Simulation summary

Q: What does r2SCAN+rVV10 with HSE06 band edges give for LaGaO3 (110) covered by rhombohedral Ga2O3 (01-12)?
A: The valence band offset E_v(film) − E_v(substrate) is -0.210 eV and the conduction band offset E_c(film) − E_c(substrate) is -1.08 eV.

Task: estimate the r2SCAN+rVV10 with HSE06 band edges result for WSe2 (0001) covered by BaMgF4 (010).
Answer: valence band offset E_v(film) − E_v(substrate) -4.87 eV and conduction band offset E_c(film) − E_c(substrate) 3.18 eV